| formula | symmetry | theory | result |
|---|---|---|---|
| monoclinic MnAgF4 | P21/c | DFT (PBE) | volume 14.8 Å³ per atom |
| InSnTe | R-3m | r2SCAN+rVV10 | volume 35.8 Å³ per atom |
| BaMnO$_2$ | I-42d | r2SCAN+rVV10 | volume 16.1 Å³ per atom |
| TiTaGaC | P6$_3$mc | r2SCAN meta-GGA | formation energy -0.68 eV per atom |
| TiSnF$_8$ | Pmn2$_1$ | r2SCAN+rVV10 | density 4.15 g/cm³; energy above competing phases 36 meV/atom; cohesive energy 4.67 eV/atom |
| TlBaLaI$_6$ | P312 | HSE06 hybrid DFT | theoretical band gap 4.05 eV |
| Na2Zn3O4 | C2/m | HSE06 hybrid DFT | theoretical least direct gap 2.59 eV |
| Lu3Rh2In3Sn | P-6 | DFT (PBE) | volume 22.1 Å³ per atom |
| CaMg(CO3)2 | R32 | HSE06 hybrid DFT | theoretical band gap 7.06 eV |
| Li$_2$EuYbH$_6$ | P4/mmm | r2SCAN meta-GGA | largest atomic moment 6.75 μB; magnetisation 0.84 T; size of the spin polarisation at Fermi level 90 %; lead of parallel spins over the best other order 5 meV per magnetic atom |
| AgAuIn2Te4 | P-42m | HSE06 hybrid DFT | theoretical least direct gap 1.21 eV |
| Ba4MnO5 | Cmc21 | r2SCAN+U | magnetic moment 0.00 μB per atom |